Calculations on the reaction Zn-O-H* + SiH(NMe2)3 → Zn-O-SiH(NMe2)2* + HNMe2 (next cycle's ligand exchange; following O-H* + ZnMe2 → O-ZnMe* + CH4 and then O-ZnMe* + H2O → O-Zn(OH)* + CH4; the grafted Zn is bonded to one O and one OH of the surface) on (101)-oriented alpha-cristobalite SiO2 with a silanol number of 4.9 OH/nm2 (all single silanols) (simulation box cross-sectional area: 1.63 nm2) with r2SCAN+rVV10 (remark: this method missed its lab check on barriers; a higher saddle may lie on the way; other bonds change too; the barrier may be largely the molecule's release from another site; the reference surface relaxed to a lower form) yield an energy barrier relative to the adsorbed reactants of 0.40 eV and a maximum rise in energy from any state to a later one on the full reaction and desorption profile of 0.40 eV.